Relaxed structures from a DFT study of Ru(tmm)(CO)3 adsorbed on Al-terminated RuAl(100) precovered with 3.1 CH3CH(CH2)CH3 per nm²

They can include metastable forms and reference structures, such as a clean host or a free molecule. Learned potentials proposed many of the starting structures, and made any amorphous part.

A slab (Al72C27H51O3Ru55), relaxed in rev-vdW-DF2 with the first 72 atoms held:
208
Lattice="12.6974 0 0 0 12.6974 0 0 0 30" pbc="T T F"
Al 0 0 6
Al 4.233 0 6
Al 8.465 0 6
Al 2.116 2.116 6
Al 6.349 2.116 6
Al 10.581 2.116 6
Al 0 4.233 6
Al 4.233 4.233 6
Al 8.465 4.233 6
Al 2.116 6.349 6
Al 6.349 6.349 6
Al 10.581 6.349 6
Al 0 8.465 6
Al 4.233 8.465 6
Al 8.465 8.465 6
Al 2.116 10.581 6
Al 6.349 10.581 6
Al 10.581 10.581 6
Ru 2.116 0 7.496
Ru 6.349 0 7.496
Ru 10.581 0 7.496
Ru 0 2.116 7.496
Ru 4.233 2.116 7.496
Ru 8.465 2.116 7.496
Ru 2.116 4.233 7.496
Ru 6.349 4.233 7.496
Ru 10.581 4.233 7.496
Ru 0 6.349 7.496
Ru 4.233 6.349 7.496
Ru 8.465 6.349 7.496
Ru 2.116 8.465 7.496
Ru 6.349 8.465 7.496
Ru 10.581 8.465 7.496
Ru 0 10.581 7.496
Ru 4.233 10.581 7.496
Ru 8.465 10.581 7.496
Al 0 0 8.993
Al 4.233 0 8.993
Al 8.465 0 8.993
Al 2.116 2.116 8.993
Al 6.349 2.116 8.993
Al 10.581 2.116 8.993
Al 0 4.233 8.993
Al 4.233 4.233 8.993
Al 8.465 4.233 8.993
Al 2.116 6.349 8.993
Al 6.349 6.349 8.993
Al 10.581 6.349 8.993
Al 0 8.465 8.993
Al 4.233 8.465 8.993
Al 8.465 8.465 8.993
Al 2.116 10.581 8.993
Al 6.349 10.581 8.993
Al 10.581 10.581 8.993
Ru 2.116 0 10.489
Ru 6.349 0 10.489
Ru 10.581 0 10.489
Ru 0 2.116 10.489
Ru 4.233 2.116 10.489
Ru 8.465 2.116 10.489
Ru 2.116 4.233 10.489
Ru 6.349 4.233 10.489
Ru 10.581 4.233 10.489
Ru 0 6.349 10.489
Ru 4.233 6.349 10.489
Ru 8.465 6.349 10.489
Ru 2.116 8.465 10.489
Ru 6.349 8.465 10.489
Ru 10.581 8.465 10.489
Ru 0 10.581 10.489
Ru 4.233 10.581 10.489
Ru 8.465 10.581 10.489
Al 4.233 0.002 11.96
Al 8.469 0.002 11.956
Al 2.112 2.098 11.962
Al 6.349 2.122 11.986
Al 10.574 2.118 11.984
Al 4.235 4.229 11.956
Al 8.453 4.228 11.955
Al 12.689 4.237 11.954
Al 10.592 6.345 11.985
Al 2.112 6.366 11.982
Al 6.355 6.356 11.985
Al 0.008 8.464 11.967
Al 4.231 8.464 11.966
Al 8.464 8.468 11.95
Al 2.126 10.57 11.99
Al 6.34 10.583 11.989
Al 10.591 10.584 11.97
Al 12.694 12.694 11.961
Ru 6.356 0.013 13.511
Ru 10.585 0.032 13.536
Ru 4.247 2.144 13.519
Ru 8.455 2.112 13.509
Ru 12.665 2.113 13.524
Ru 2.119 4.236 13.455
Ru 6.306 4.247 13.518
Ru 10.579 4.236 13.498
Ru 4.255 6.323 13.492
Ru 8.468 6.352 13.484
Ru 10.588 8.437 13.511
Ru 2.12 8.468 13.548
Ru 6.352 8.47 13.526
Ru 0.039 10.581 13.539
Ru 4.244 10.577 13.524
Ru 8.441 10.588 13.497
Ru 2.11 12.667 13.518
Ru 12.693 6.347 13.553
Al 4.24 0.014 14.726
Al 2.115 2.119 14.744
Al 0.005 4.229 14.75
Al 8.441 4.239 14.706
Al 8.463 8.461 14.741
Al 10.579 10.575 14.725
Al 0.005 0.002 14.794
Al 8.462 0.002 14.771
Al 4.248 8.438 14.758
Al 0.002 8.456 14.792
Al 4.2 4.234 14.936
Al 2.151 6.335 14.887
Al 6.329 2.162 15.013
Al 6.358 6.345 15.044
Al 10.534 2.149 15.066
Al 10.555 6.32 15.058
Al 2.164 10.565 15.082
Al 6.349 10.597 15.063
O 2.508 5.787 16.706
C 3.27 4.793 16.846
C 6.557 2.267 17.038
C 10.468 2.559 17.04
C 6.522 6.123 17.042
H 8.841 9.641 17.035
H 9.854 3.485 17.073
C 10.317 6.498 17.058
H 4.512 8.095 17.069
C 2.367 10.651 17.091
C 6.351 10.897 17.071
H 4.169 0.855 17.243
H 7.059 1.291 17.184
H 7.33 3.03 17.232
H 12.677 5.082 17.238
H 7.539 5.704 17.187
H 9.575 7.316 17.172
H 12.343 9.958 17.154
H 5.615 11.716 17.208
H 8.159 12.09 17.189
H 11.479 2.904 17.327
H 3.291 11.242 17.256
H 5.831 5.322 17.359
H 12.178 7.55 17.412
H 0.828 12.136 17.446
H 10.915 12.502 17.382
H 9.809 5.603 17.468
H 2.615 9.639 17.473
H 6.946 8.163 17.566
H 5.904 10.038 17.595
H 8.958 1.244 17.831
C 7.637 11.307 17.802
C 11.533 6.809 17.939
C 6.355 7.326 17.98
C 8.63 10.162 17.986
C 1.239 11.23 17.953
C 4.37 1.509 18.097
C 9.954 1.615 18.132
C 5.543 2.313 18.116
C 4.901 7.782 18.063
C 0.111 10.219 18.122
C 12.373 5.562 18.187
C 10.865 0.404 18.308
Ru 3.563 3.603 18.306
C 1.799 2.961 18.445
H 4.247 6.97 18.406
H 9.592 10.523 18.38
H 11.887 0.72 18.562
H 0.511 9.291 18.561
O 0.755 2.527 18.701
H 0.597 5.795 18.742
H 4.766 8.642 18.737
H 8.236 9.416 18.692
H 11.793 4.819 18.757
H 12.014 10.591 18.786
H 3.973 1.138 19.048
H 6.681 0.107 19.094
H 10.563 8.355 19.149
H 10.508 12.444 19.116
C 5.609 3.249 19.182
H 6.42 3.979 19.203
C 7.338 11.927 19.175
C 11.127 7.422 19.286
C 1.728 11.667 19.339
H 2.537 12.406 19.262
H 9.099 3.214 19.355
H 7.933 6.712 19.362
C 6.882 7.041 19.393
C 9.777 2.352 19.467
C 3.244 4.924 19.602
H 8.257 12.232 19.699
H 10.746 2.73 19.828
H 10.483 6.715 19.835
H 6.821 11.182 19.803
H 6.289 6.247 19.874
H 12.004 7.638 19.918
H 2.124 10.796 19.888
H 0.916 12.109 19.939
H 6.821 7.934 20.039
H 9.359 1.692 20.245
H 5.22 2.957 20.163
O 3.019 5.662 20.466

A slab (Al72C27H51O3Ru55), relaxed in rev-vdW-DF2 with the first 72 atoms held:
208
Lattice="12.6974 0 0 0 12.6974 0 0 0 30" pbc="T T F"
Al 0 0 6
Al 4.233 0 6
Al 8.465 0 6
Al 2.116 2.116 6
Al 6.349 2.116 6
Al 10.581 2.116 6
Al 0 4.233 6
Al 4.233 4.233 6
Al 8.465 4.233 6
Al 2.116 6.349 6
Al 6.349 6.349 6
Al 10.581 6.349 6
Al 0 8.465 6
Al 4.233 8.465 6
Al 8.465 8.465 6
Al 2.116 10.581 6
Al 6.349 10.581 6
Al 10.581 10.581 6
Ru 2.116 0 7.496
Ru 6.349 0 7.496
Ru 10.581 0 7.496
Ru 0 2.116 7.496
Ru 4.233 2.116 7.496
Ru 8.465 2.116 7.496
Ru 2.116 4.233 7.496
Ru 6.349 4.233 7.496
Ru 10.581 4.233 7.496
Ru 0 6.349 7.496
Ru 4.233 6.349 7.496
Ru 8.465 6.349 7.496
Ru 2.116 8.465 7.496
Ru 6.349 8.465 7.496
Ru 10.581 8.465 7.496
Ru 0 10.581 7.496
Ru 4.233 10.581 7.496
Ru 8.465 10.581 7.496
Al 0 0 8.993
Al 4.233 0 8.993
Al 8.465 0 8.993
Al 2.116 2.116 8.993
Al 6.349 2.116 8.993
Al 10.581 2.116 8.993
Al 0 4.233 8.993
Al 4.233 4.233 8.993
Al 8.465 4.233 8.993
Al 2.116 6.349 8.993
Al 6.349 6.349 8.993
Al 10.581 6.349 8.993
Al 0 8.465 8.993
Al 4.233 8.465 8.993
Al 8.465 8.465 8.993
Al 2.116 10.581 8.993
Al 6.349 10.581 8.993
Al 10.581 10.581 8.993
Ru 2.116 0 10.489
Ru 6.349 0 10.489
Ru 10.581 0 10.489
Ru 0 2.116 10.489
Ru 4.233 2.116 10.489
Ru 8.465 2.116 10.489
Ru 2.116 4.233 10.489
Ru 6.349 4.233 10.489
Ru 10.581 4.233 10.489
Ru 0 6.349 10.489
Ru 4.233 6.349 10.489
Ru 8.465 6.349 10.489
Ru 2.116 8.465 10.489
Ru 6.349 8.465 10.489
Ru 10.581 8.465 10.489
Ru 0 10.581 10.489
Ru 4.233 10.581 10.489
Ru 8.465 10.581 10.489
Al 10.601 2.104 11.939
Al 8.469 4.25 11.95
Al 6.337 6.365 11.945
Al 2.113 10.579 11.948
Al 4.234 0.01 11.995
Al 2.141 2.127 11.967
Al 6.333 2.11 11.952
Al 0.023 4.238 11.995
Al 4.21 4.225 11.991
Al 2.098 6.339 11.976
Al 10.592 6.357 11.969
Al 4.237 8.458 11.987
Al 8.465 8.485 11.99
Al 12.681 8.452 11.982
Al 6.357 10.597 11.966
Al 10.573 10.565 11.976
Al 8.463 12.664 11.976
Al 12.694 12.695 11.982
Ru 8.473 2.101 13.41
Ru 2.119 0.001 13.496
Ru 6.332 0.044 13.541
Ru 0.013 2.105 13.485
Ru 6.33 4.234 13.452
Ru 10.596 4.234 13.476
Ru 4.223 6.344 13.529
Ru 8.472 6.376 13.479
Ru 2.135 8.457 13.5
Ru 6.342 8.479 13.51
Ru 4.234 10.585 13.492
Ru 12.689 10.605 13.511
Ru 10.591 12.691 13.542
Ru 4.282 2.115 13.562
Ru 2.133 4.235 13.552
Ru 12.656 6.308 13.587
Ru 10.536 8.425 13.58
Ru 8.464 10.576 13.552
Al 2.141 2.11 14.738
Al 10.584 2.132 14.716
Al 6.361 6.343 14.707
Al 0.002 8.47 14.745
Al 2.122 10.584 14.729
Al 8.442 4.203 14.753
Al 2.107 6.349 14.796
Al 6.335 10.61 14.755
Al 10.582 10.575 14.792
Al 8.454 0.015 14.873
Al 6.428 2.19 14.885
Al 10.516 6.28 14.94
Al 4.234 8.472 15.041
Al 0.018 0.024 15.066
Al 0.009 4.186 15.062
Al 4.294 4.232 15.061
Al 8.422 8.484 15.097
Al 4.224 12.681 15.072
C 9.075 4.814 16.682
O 8.264 0.65 16.762
O 9.916 5.703 16.847
C 7.859 1.807 16.882
C 0.037 3.827 17.046
H 6.261 6.225 17.033
H 0.464 2.806 17.092
C 4.424 4.13 17.119
C 4.251 8.489 17.058
C 8.211 8.513 17.111
H 11.009 8.718 17.099
H 1.647 9.453 17.085
C 0.269 12.572 17.067
C 3.893 12.6 17.065
H 3.108 0.669 17.235
H 6.411 11.426 17.178
H 0.974 11.723 17.175
H 10.691 1.391 17.273
H 2.571 7.122 17.299
H 7.165 8.845 17.268
H 3.379 11.643 17.29
H 0.843 0.747 17.44
H 3.97 3.163 17.404
H 11.7 3.705 17.421
H 3.7 4.907 17.427
H 5.154 7.924 17.354
H 4.456 9.526 17.379
Ru 7.751 3.595 17.494
H 1.722 5.102 17.5
H 8.239 7.471 17.475
H 12.421 6.559 17.565
H 9.178 10.384 17.632
H 11.103 11.582 17.555
H 5.549 1.035 17.822
C 6.473 5.497 17.828
C 3.052 7.963 17.861
C 5.633 4.364 17.962
C 0.814 4.724 18.018
C 9.122 9.345 18.027
C 11.781 12.339 18.011
C 4.993 0.123 18.109
C 10.533 8.763 18.095
C 1.993 9.046 18.054
C 10.982 0.921 18.23
C 6.003 11.679 18.177
C 12.683 5.935 18.435
H 10.491 7.732 18.479
H 1.105 8.672 18.584
H 2.41 9.889 18.631
H 5.539 10.769 18.587
H 6.961 5.945 18.697
H 10.057 0.736 18.799
H 11.588 1.658 18.779
H 11.187 9.348 18.757
H 6.865 11.94 18.811
H 11.74 5.611 18.905
H 1.902 3.078 18.963
C 6.087 3.453 18.974
C 8.883 3.619 18.989
H 5.566 2.506 19.093
H 4.199 6.584 19.116
H 0.523 6.566 19.157
C 3.48 7.41 19.226
C 1.287 3.946 19.252
H 0.105 10.86 19.266
C 12.24 11.799 19.372
C 4.39 0.335 19.506
H 3.695 1.19 19.52
C 8.559 9.42 19.454
H 7.525 9.788 19.464
H 0.419 3.568 19.819
H 2.623 7.043 19.812
H 3.974 8.205 19.81
H 3.817 12.139 19.805
O 9.591 3.607 19.906
H 6.48 3.87 19.904
H 1.886 4.577 19.929
H 8.561 8.413 19.907
H 0.208 12.532 19.857
H 11.388 11.618 20.048
H 9.167 10.078 20.097
H 5.165 0.507 20.272

A slab (Al72C27H51O3Ru55), relaxed in rev-vdW-DF2 with the first 72 atoms held:
208
Lattice="12.6974 0 0 0 12.6974 0 0 0 30" pbc="T T F"
Al 0 0 6
Al 4.233 0 6
Al 8.465 0 6
Al 2.116 2.116 6
Al 6.349 2.116 6
Al 10.581 2.116 6
Al 0 4.233 6
Al 4.233 4.233 6
Al 8.465 4.233 6
Al 2.116 6.349 6
Al 6.349 6.349 6
Al 10.581 6.349 6
Al 0 8.465 6
Al 4.233 8.465 6
Al 8.465 8.465 6
Al 2.116 10.581 6
Al 6.349 10.581 6
Al 10.581 10.581 6
Ru 2.116 0 7.496
Ru 6.349 0 7.496
Ru 10.581 0 7.496
Ru 0 2.116 7.496
Ru 4.233 2.116 7.496
Ru 8.465 2.116 7.496
Ru 2.116 4.233 7.496
Ru 6.349 4.233 7.496
Ru 10.581 4.233 7.496
Ru 0 6.349 7.496
Ru 4.233 6.349 7.496
Ru 8.465 6.349 7.496
Ru 2.116 8.465 7.496
Ru 6.349 8.465 7.496
Ru 10.581 8.465 7.496
Ru 0 10.581 7.496
Ru 4.233 10.581 7.496
Ru 8.465 10.581 7.496
Al 0 0 8.993
Al 4.233 0 8.993
Al 8.465 0 8.993
Al 2.116 2.116 8.993
Al 6.349 2.116 8.993
Al 10.581 2.116 8.993
Al 0 4.233 8.993
Al 4.233 4.233 8.993
Al 8.465 4.233 8.993
Al 2.116 6.349 8.993
Al 6.349 6.349 8.993
Al 10.581 6.349 8.993
Al 0 8.465 8.993
Al 4.233 8.465 8.993
Al 8.465 8.465 8.993
Al 2.116 10.581 8.993
Al 6.349 10.581 8.993
Al 10.581 10.581 8.993
Ru 2.116 0 10.489
Ru 6.349 0 10.489
Ru 10.581 0 10.489
Ru 0 2.116 10.489
Ru 4.233 2.116 10.489
Ru 8.465 2.116 10.489
Ru 2.116 4.233 10.489
Ru 6.349 4.233 10.489
Ru 10.581 4.233 10.489
Ru 0 6.349 10.489
Ru 4.233 6.349 10.489
Ru 8.465 6.349 10.489
Ru 2.116 8.465 10.489
Ru 6.349 8.465 10.489
Ru 10.581 8.465 10.489
Ru 0 10.581 10.489
Ru 4.233 10.581 10.489
Ru 8.465 10.581 10.489
Al 12.683 4.237 11.949
Al 8.471 0.005 11.963
Al 2.11 2.103 11.965
Al 6.364 2.116 11.987
Al 10.577 2.116 11.993
Al 4.237 4.234 11.95
Al 8.449 4.224 11.96
Al 6.351 6.347 11.989
Al 10.586 6.348 11.983
Al 2.114 6.377 11.974
Al 0.004 8.467 11.967
Al 4.234 8.456 11.965
Al 8.465 8.468 11.954
Al 2.123 10.585 11.99
Al 6.345 10.577 11.99
Al 10.591 10.586 11.974
Al 4.234 12.69 11.953
Al 12.694 12.695 11.964
Ru 2.112 4.249 13.434
Ru 2.115 -0.001 13.524
Ru 6.355 0 13.515
Ru 10.587 0.034 13.545
Ru 4.244 2.127 13.477
Ru 8.461 2.11 13.534
Ru 12.693 2.122 13.526
Ru 6.303 4.227 13.523
Ru 10.575 4.239 13.494
Ru 4.253 6.311 13.516
Ru 8.465 6.347 13.489
Ru 12.682 6.354 13.546
Ru 10.589 8.437 13.521
Ru 2.119 8.485 13.531
Ru 6.351 8.455 13.529
Ru 0.039 10.583 13.541
Ru 4.246 10.574 13.512
Ru 8.443 10.585 13.506
Al 4.237 0.011 14.723
Al 0.004 4.234 14.738
Al 8.437 4.234 14.717
Al 4.24 8.438 14.749
Al 8.462 8.456 14.746
Al 10.582 10.576 14.734
Al 0.01 0.011 14.786
Al 8.462 -0.001 14.785
Al 2.147 2.16 14.83
Al 2.132 6.363 14.842
Al 0.007 8.463 14.805
Al 4.172 4.189 14.891
Al 6.31 2.126 15.02
Al 6.359 6.325 15.05
Al 10.571 2.151 15.074
Al 10.553 6.322 15.069
Al 2.166 10.594 15.066
Al 6.349 10.578 15.057
O 2.386 5.902 16.758
C 2.883 4.795 16.935
C 6.498 5.934 17.027
C 6.328 2.152 17.074
C 10.544 2.56 17.052
H 10.104 3.576 17.056
H 7.453 5.375 17.129
C 10.237 6.453 17.068
H 0.889 8.781 17.061
H 8.894 9.66 17.09
C 2.298 10.43 17.078
C 6.318 10.698 17.076
C 1.694 1.798 17.191
H 12.632 5.121 17.249
H 5.708 5.189 17.241
H 9.488 7.268 17.16
H 12.303 10.945 17.211
H 4.264 0.299 17.261
H 6.892 1.225 17.273
H 6.991 2.988 17.349
H 3.292 9.979 17.264
H 5.459 11.356 17.303
H 8.018 12.041 17.268
O 0.914 0.947 17.419
H 11.583 2.718 17.401
H 9.697 5.551 17.419
H 4.548 7.838 17.351
H 6.026 9.719 17.491
H 8.879 1.306 17.62
Ru 3.092 3.068 17.636
H 12.003 7.56 17.617
H 2.335 11.428 17.554
H 7.051 7.89 17.724
H 10.919 12.586 17.68
C 1.217 9.591 17.772
C 7.541 11.211 17.851
C 4.212 1.085 18.024
C 5.171 2.129 17.999
C 11.388 6.739 18.041
C 8.606 10.135 18.047
C 9.799 1.709 18.089
C 6.451 7.036 18.09
C 12.685 10.428 18.107
C 12.293 5.523 18.222
C 5.019 7.516 18.301
C 10.645 0.523 18.537
H 11.871 9.813 18.52
H 9.522 10.545 18.497
H 11.752 4.715 18.739
H 4.397 6.696 18.7
H 8.229 9.339 18.709
H 0.495 5.77 18.806
H 2.526 8.157 18.77
H 0.243 11.204 18.845
C 4.894 3.187 18.937
H 5.516 4.082 18.89
H 3.757 0.759 18.962
H 11.581 0.872 19.002
H 8.729 3.393 18.997
H 4.961 8.362 19.003
C 1.728 8.867 19.021
H 6.434 12.613 19.124
C 7.148 11.782 19.221
C 9.36 2.541 19.301
C 2.175 3.278 19.268
H 8.073 6.217 19.302
H 10.248 8.092 19.336
H 10.117 12.595 19.272
C 7.051 6.601 19.432
C 10.881 7.196 19.415
H 0.924 8.313 19.527
H 2.137 9.601 19.736
H 10.242 2.949 19.824
H 6.662 10.993 19.819
H 8.021 12.145 19.785
H 4.579 2.913 19.947
H 6.445 5.803 19.892
H 10.278 6.397 19.877
H 8.787 1.937 20.024
H 7.089 7.438 20.149
H 11.711 7.422 20.104
O 1.603 3.469 20.254

A slab (Al72C27H51O3Ru55), relaxed in rev-vdW-DF2 with the first 72 atoms held:
208
Lattice="12.6974 0 0 0 12.6974 0 0 0 30" pbc="T T F"
Al 0 0 6
Al 4.233 0 6
Al 8.465 0 6
Al 2.116 2.116 6
Al 6.349 2.116 6
Al 10.581 2.116 6
Al 0 4.233 6
Al 4.233 4.233 6
Al 8.465 4.233 6
Al 2.116 6.349 6
Al 6.349 6.349 6
Al 10.581 6.349 6
Al 0 8.465 6
Al 4.233 8.465 6
Al 8.465 8.465 6
Al 2.116 10.581 6
Al 6.349 10.581 6
Al 10.581 10.581 6
Ru 2.116 0 7.496
Ru 6.349 0 7.496
Ru 10.581 0 7.496
Ru 0 2.116 7.496
Ru 4.233 2.116 7.496
Ru 8.465 2.116 7.496
Ru 2.116 4.233 7.496
Ru 6.349 4.233 7.496
Ru 10.581 4.233 7.496
Ru 0 6.349 7.496
Ru 4.233 6.349 7.496
Ru 8.465 6.349 7.496
Ru 2.116 8.465 7.496
Ru 6.349 8.465 7.496
Ru 10.581 8.465 7.496
Ru 0 10.581 7.496
Ru 4.233 10.581 7.496
Ru 8.465 10.581 7.496
Al 0 0 8.993
Al 4.233 0 8.993
Al 8.465 0 8.993
Al 2.116 2.116 8.993
Al 6.349 2.116 8.993
Al 10.581 2.116 8.993
Al 0 4.233 8.993
Al 4.233 4.233 8.993
Al 8.465 4.233 8.993
Al 2.116 6.349 8.993
Al 6.349 6.349 8.993
Al 10.581 6.349 8.993
Al 0 8.465 8.993
Al 4.233 8.465 8.993
Al 8.465 8.465 8.993
Al 2.116 10.581 8.993
Al 6.349 10.581 8.993
Al 10.581 10.581 8.993
Ru 2.116 0 10.489
Ru 6.349 0 10.489
Ru 10.581 0 10.489
Ru 0 2.116 10.489
Ru 4.233 2.116 10.489
Ru 8.465 2.116 10.489
Ru 2.116 4.233 10.489
Ru 6.349 4.233 10.489
Ru 10.581 4.233 10.489
Ru 0 6.349 10.489
Ru 4.233 6.349 10.489
Ru 8.465 6.349 10.489
Ru 2.116 8.465 10.489
Ru 6.349 8.465 10.489
Ru 10.581 8.465 10.489
Ru 0 10.581 10.489
Ru 4.233 10.581 10.489
Ru 8.465 10.581 10.489
Al 4.233 0.008 11.964
Al 12.692 0.004 11.981
Al 2.119 2.116 11.958
Al 6.349 2.118 11.96
Al 10.581 2.115 11.956
Al 0.007 4.226 11.983
Al 4.229 4.234 11.978
Al 8.46 4.237 11.975
Al 2.115 6.346 11.954
Al 6.353 6.343 11.96
Al 10.579 6.348 11.958
Al 4.24 8.458 11.959
Al 8.463 8.467 11.976
Al 12.689 8.464 11.965
Al 2.114 10.582 11.95
Al 6.35 10.581 11.954
Al 10.582 10.578 11.956
Al 8.472 12.692 11.984
Ru 2.088 -0.001 13.518
Ru 6.375 0.002 13.522
Ru 0.004 2.112 13.514
Ru 4.235 2.149 13.524
Ru 8.459 2.089 13.52
Ru 2.116 4.23 13.52
Ru 6.317 4.227 13.541
Ru 10.608 4.237 13.514
Ru 4.233 6.324 13.519
Ru 12.692 6.321 13.524
Ru 8.467 6.381 13.54
Ru 2.119 8.463 13.516
Ru 6.377 8.464 13.524
Ru 10.546 8.457 13.521
Ru 0 10.607 13.523
Ru 4.229 10.579 13.514
Ru 8.466 10.578 13.513
Ru 10.589 12.691 13.517
Al 4.236 0.025 14.734
Al 10.584 2.113 14.735
Al 8.471 4.232 14.737
Al 12.672 8.465 14.735
Al 2.111 2.116 14.763
Al 6.349 2.112 14.799
Al 2.112 6.337 14.752
Al 6.346 6.348 14.765
Al 10.582 6.345 14.794
Al 4.257 8.443 14.76
Al 2.107 10.582 14.759
Al 6.354 10.585 14.752
Al 10.575 10.581 14.752
Al 0.027 4.209 15.048
Al 8.499 12.673 15.035
Al 12.679 0.02 15.069
Al 4.201 4.242 15.076
Al 8.463 8.505 15.087
H 6.857 1.46 17
H 10.677 9.939 17.023
H 2.598 12.104 16.968
C 8.37 12.592 17.05
C 12.628 0.117 17.095
C 12.56 4.114 17.061
C 3.95 4.236 17.086
H 6.573 5.322 17.089
H 11.152 5.764 17.14
C 8.281 8.496 17.107
H 1.463 1.651 17.229
H 11.95 3.206 17.238
H 0.799 6.708 17.231
H 11.704 0.679 17.34
H 3.187 3.449 17.268
H 7.597 7.65 17.324
H 7.928 11.6 17.261
H 3.445 5.184 17.372
H 7.711 9.399 17.413
H 9.071 2.521 17.469
H 0.847 3.892 17.517
H 12.464 11.801 17.517
H 9.386 12.555 17.486
H 10.152 7.547 17.612
H 5.691 3.118 17.685
C 1.116 0.766 17.825
C 7.553 0.981 17.751
C 11.926 5.292 17.805
C 5.122 3.998 18.047
C 9.516 8.363 18.013
H 3.01 9.068 17.954
C 10.358 9.636 18.042
C 2.294 12.503 17.953
C 6.08 5.191 18.072
C 0.261 6.37 18.136
H 4.404 10.282 18.098
C 8.451 2.097 18.28
H 5.543 6.123 18.308
H 3.175 0.29 18.406
H 5.955 12.363 18.429
C 3.882 9.418 18.515
H 9.787 10.478 18.463
H 12.5 7.253 18.608
H 11.278 9.513 18.635
H 2.016 11.643 18.583
H 7.873 2.919 18.73
C 6.644 0.419 18.847
H 10.398 4.13 18.846
H 6.886 5.065 18.814
H 1.011 5.957 18.833
H 9.138 1.7 19.046
C 11.192 4.855 19.078
C 0.736 1.289 19.216
H 12.598 2.001 19.159
H 6.04 1.2 19.334
C 4.606 8.486 19.329
H 2.938 7.082 19.423
H 4.003 2.772 19.467
C 4.633 3.675 19.465
H 8.558 7.053 19.482
C 9.136 7.99 19.452
H 10.738 5.707 19.605
H 7.251 12.62 19.624
H 1.584 1.79 19.712
H 11.9 4.367 19.768
H 6.19 9.915 19.781
H 0.419 0.446 19.854
H 4.021 4.504 19.857
H 8.512 8.785 19.892
C 3.798 7.481 19.962
H 10.025 7.872 20.093
H 5.469 3.51 20.165
C 5.623 9.062 20.159
O 0.439 9.577 20.586
H 4.266 6.808 20.681
C 1.59 9.589 20.668
Ru 3.507 9.565 20.742
H 6.14 8.425 20.877
C 3.772 11.455 20.985
O 3.963 12.581 21.133
C 3.656 9.111 22.6
O 3.77 8.8 23.703
